Simulation summary

PTO (PbTiO3) in Amm2 (+2% biaxial strain in the (001) plane, other dimensions held) was studied in PBE0, where its theoretical smallest direct gap equals 4.432 eV.